Simulation summary

Formula & Symmetry & System & Method & Ionisation energy [eV] \\
\hline
Ge1 Si3 (010) surface & No. 26 & 20.1 Å film, hydrogen-capped & HSE06@PBE & 4.66 \\